Crystal & System & Method & Remark & Core-level O 1s binding energy (from the vacuum level of the adsorbate-free surface, calibrated to one measured line) [eV] & Core-level O 1s binding-energy shift (relative to the substrate's own line) [eV] \\
\hline
α-cristobalite SiO$_2$(101) with 4.9 Q³ silanols/nm² & surface O atom (bonded to H and Si, and to Al of the adsorbate; level with the adsorbate-free surface's top heavy atom) beside intact adsorbed AlMe, adsorbed at a surface density of 0.61 × 10¹⁴ per cm² & HSE06 ΔSCF on r2SCAN+rVV10 geometries & its lab check passed, but had no case like this & 539.01 & 1.06 \\